Compound, System, Theory, Remark, Shortest Co-Rh distance from the solute [Å], Shortest Co-Al distance from the solute [Å], Shortest Co-O distance from the solute [Å], Bader charge of the Co solute [e], Hirshfeld magnetic moment of the Co solute [μB], Voronoi volume of the Co solute [Å³]
Co on the Rh site at the coincidence interface between RhAl(110) and O-terminated α-quartz SiO2(0001), "most stable site, one solute atom per 1.25 nm², matched at 10:6 surface cells, rotated by 0°, SiO2 strained by 0.9% and -1.1%", r2SCAN, "an idealized interface, with no sites tried inside the SiO2; the partner has distorted", 2.54, 2.84, 3.18, 0.39, 2.18, 16.6